crystal  space group  system  method  remark  result
Al2 Ga1 In2 Sb5  R3m  (11-20) surface, thickness t = 4.5 Å  PBE  -  electron affinity 3.78 eV
CaMnBi2  P4/nmm  (100) surface, 4.6 Å film  PBE  not the ground state  electronic DOS in a window of about ±0.2 eV centered on the Fermi energy 0.490 states/eV per atom; spin polarization near EF -32.09 %; largest local spin magnetic moment μ_spin 3.663 Bohr magnetons